AgAuTe4 (space group P2/c)
functional: r²SCAN+rVV10
ΔEf: -0.08 eV atom⁻¹